Computed values

- amorphous InGaZnO4, Zn atom (with a share of the trapped electrons; neighbours O at 1.97, 1.98 and 2.09 Å; nearest metal In at 2.58 Å; 1.84 Å from the defect) at an O vacancy (charge 0; the missing O was bonded to 2 In and 2 Zn; nearest metals In at 1.7 Å, Zn at 1.8 Å, In at 2.4 Å, Ga at 3.0 Å and Zn at 3.5 Å): LAK ΔSCF on r2SCAN geometries (remark: not checked against measurements; a learned potential made the glass; includes a lasting rearrangement of the glass) core-electron binding energy shift ΔCEBE of Zn 2p from the Zn mean in the defect-free film -0.46 eV